Computed values

1. PbSnSeTe (P4/mmm): PET-OMat-S (machine-learned potential) E$_{f}$ -0.39 eV atom⁻¹
2. KLaHf$_{2}$O$_{6}$ (potassium lanthanum hafnium oxide) (Pmm2): SevenNet-0+D3(BJ) (machine-learned potential) E$_{f}$ -3.42 eV atom⁻¹
3. LaScNb$_{2}$O$_{8}$ (lanthanum scandium niobium oxide) (Cm): r2SCAN+D3(BJ)-ATM (remark: doubtful: it includes the strain energy of another functional's geometry) E$_{f}$ -3.31 eV atom⁻¹
4. Ag5CuSn2 (Pmm2): PET-MAD-S 1.6 (machine-learned potential) E$_{f}$ 0.06 eV atom⁻¹